Simulation summary

formula & symmetry & system & method & remark & result \\
\hline
amorphous SiO2 with 4.1 OH groups/nm² & - & C atom (in a molecule with no bond to the surface; bonded to 3 F and C; one of 2 alike) of intact adsorbed hexafluoroacetylacetone (enol), coverage 0.69 per nm² & r2SCAN on r2SCAN+rVV10 geometries & one small patch, and a learned potential made the glass; the surface is metastable, as it has a lower form & Bader charge on C in the ground state 1.91 e; atoms-in-molecules (AIM) charge on C with the core vacancy present and its charge counted 0.89 e; Bader electron gain ΔN of the adsorbate in response to core ionization (overestimates the transferred charge) 0.04; peak-to-peak variation of the initial-state carbon 1s shift among like atoms 0.22 eV \\
alpha-alumina & R-3c & (C_O + N_O) complex, charge +3, atom: C with 1 N at 1.29 Å, 1 O at 1.47 Å and 2 Al at 2.18 to 2.22 Å, part of the defect & PBEsol ΔSCF on r2SCAN geometries & such values missed their lab check; less sure, as charge may have moved towards the hole & C 1s core-level shift with respect to C_Al in the +1 charge state -2.62 eV \\
the aqueous cleavage of the Sn-N bond of Sn(OH)3-NHSn(OH)3 (a cluster model of the oxidised surface of a nitride of Sn) by H3PO4 & - & 3 further explicit waters, etchant at 1 mol/L, a path on which the metal first binds the new group & ωB97M-V/SMD//B3LYP-D4 & this method missed its lab check; no saddle was found, so a constrained structure stands in for it; includes the metal's uptake of water; the metal may hold too few waters; forms with a further bridge, which can be much lower, were left out & relative electronic energy of TS2 (Sn-N scission, separated reactants as zero) -149.3 kJ/mol \\
Si–O bond cleavage in Si(OSiH3)2(OH)-OH (a cluster model of SiO2) by HF together with H3O⁺ in aqueous solution & - & 3 further explicit waters, etchant at 1 mol/L, its parts already together, associative path & r2SCAN-D4/SMD//B3LYP-D4 & this method missed its lab check; the change with temperature is unreliable & log10(k_Eyring/s⁻¹) per bond at 80 °C with 1 mol/L pre-associated etchant 1.5 \\
conversion of adsorbed CH3CH(CH3)NCH and adsorbed oxygen into adsorbed CH3CH(CH3)NC and adsorbed OH on Ni(111) & - & - & harmonic transition-state theory on RPBE//rev-vdW-DF2 & - & log10 of the forward rate coefficient in s⁻¹ per surface site at 200 °C, for unit coverages of the reactants 1.5; log10 of the forward rate coefficient in s⁻¹ per surface site at 300 °C, for unit coverages of the reactants 3.7; log10 of the forward rate coefficient in s⁻¹ per surface site at 400 °C, for unit coverages of the reactants 5.2; 300 °C reverse rate constant per site at unit coverages, log10(k/s⁻¹) 0.0 \\
gas-phase reaction Zr(OH)3 → Zr(OH)2 + OH & - & - & r2SCAN-D4//PBE0-D3(BJ) & not checked against measurements; a ground state's spin is unsure & bond dissociation enthalpy at 298 K 547.5 kJ/mol \\
zinc blende ZnS & - & Sn_Zn defect, net spin 0 μB at charge +2 and 1 μB at charge +1 & HISS & this method missed its lab check & (+2/+1) double donor level above the valence band 2.04 eV; (+2/+1) double donor level below the conduction band 1.89 eV \\
gaseous WOCl2⁺ & - & doublet, cation of: dichlorooxotungsten & ωB97X-D3(BJ) & - & vibrational zero-point energy 0.161 eV \\
free-standing slab model of the anatase (I41/amd) TiO2 (001) surface containing 6 cation layers & - & bare & r2SCAN+rVV10 & not checked against measurements & average cation Bader charge in cation layer 1 from the surface (averaged over both surfaces) 2.28 e; average cation Bader charge in cation layer 2 from the surface (averaged over both surfaces) 2.36 e; average cation Bader charge in cation layer 3 from the surface (averaged over both surfaces) 2.36 e \\
the aqueous cleavage of the Nb-O bond of NbO(OH)2-ONbO(OH)2 (a cluster model of Nb2O5) by HF2⁻ & - & 3 further explicit waters, etchant at 1 mol/L, a path on which the metal first binds the new group & LC-ωPBE-D3(BJ)/SMD//B3LYP-D4 & this method missed its lab check; includes the metal's uptake of water; the metal may hold too few waters; forms with a further bridge, which can be much lower, were left out & relative Gibbs energy of TS4 (Nb-O bond breaking, 25 °C, separated reactants set to zero) -39.4 kJ/mol; ΔG of the product complex vs. separated reactants (25 °C) -41.9 kJ/mol \\
gaseous GeH3(NMe2)⁺ & - & doublet, cation of: (dimethylamino)germane & ωB97X-D3(BJ) & - & central atom–ligand distance d(Ge–H) 1.524 angstrom; Ge–N distance 1.955 angstrom; smallest H–Ge–H bond angle 115 °; maximum H-Ge-H angle 116 °; θ_min(H–Ge–N) 102 °; maximum H-Ge-N angle 103 ° \\
WOI/t-WSi2(112) (Si-terminated) & - & - & detailed balance with unit sticking on r2SCAN+rVV10//rev-vdW-DF2 & the same calculation in rev-vdW-DF2 missed its lab check on binding energies & log10 k_des (s⁻¹) at 200 °C -48.8; log10 k_des (s⁻¹) at 300 °C -37.0; log10 k_des (s⁻¹) at 400 °C -28.8 \\
bare Ru(0001) versus amorphous Si3N4 with 4.3 NH2 and 4.3 NH per nm² & - & initial uptake of bis(ethylcyclopentadienyl)ruthenium after the inhibitor hexafluoroacetylacetone (enol) (100 Pa; a layer with a one-molecule gap in each cell wherever it stays), precursor at 10 Pa & transition-state theory on rev-vdW-DF2//r2SCAN+rVV10 (no better than guessing on published processes) & this method missed its lab check on sticking probabilities; first steps on ideal surfaces, not a film's selectivity; one patch of a glass that a learned potential made; the slab has a lower form; this approach missed its lab check on selectivity; uptake on Ru(0001) may be too high & base-10 logarithm of the uptake rate on Ru(0001) relative to Si3N4 at 150 °C 22.5; base-10 logarithm of the uptake rate on Ru(0001) relative to Si3N4 at 250 °C 19.2; base-10 logarithm of the uptake rate on Ru(0001) relative to Si3N4 at 350 °C 16.9 \\
gaseous BH2(NEtMe) & - & name: (ethylmethylamino)borane & binary-encounter-Bethe (BEB) theory on Hartree-Fock orbitals with an ωB97M-V threshold & not checked against measurements & Maxwellian-averaged ionization rate coefficient at an electron temperature of 2 eV 2.2e-16 m³/s; Maxwellian-averaged ionization rate coefficient at an electron temperature of 3 eV 1.9e-15 m³/s; Maxwellian-averaged ionization rate coefficient at an electron temperature of 5 eV 1.4e-14 m³/s; Maxwellian-averaged ionization rate coefficient at an electron temperature of 10 eV 7.9e-14 m³/s \\
amorphous In-Ga-Zn-O (In:Ga:Zn = 5:1:6) & - & defect-free, quenched sample 1 & r2SCAN ΔSCF & such values missed their lab check; a learned potential made the glass & change in mean BE(O 1s) − mean BE(In 3d) vs. crystalline In2O3 0.01 eV; shift in mean XPS binding energy difference (O 1s − Ga 2p), referenced to crystalline β-phase Ga2O3 -0.52 eV; change in mean BE(O 1s) − mean BE(Zn 2p) vs. crystalline ZnO -0.48 eV \\
amorphous In-Ga-Zn-O (In:Ga:Zn = 3:1:2) & - & H atom (of a hydroxyl; nearest O at 0.988 and 1.84 Å; its O has Ga at 1.91 Å (which has 4 O), Zn at 1.92 Å (4 O)) at interstitial H (charge +1; as a hydroxyl; nearest metals Zn at 2.2 Å, Ga at 2.5 Å, Ga at 2.8 Å, Zn at 2.8 Å and In at 3.0 Å) & LAK on r2SCAN geometries & such values missed their lab check, which had only other elements; a learned potential made the glass & quadrupolar coupling C_Q(²H) 0.228 MHz; electric field gradient asymmetry parameter 0.04 \\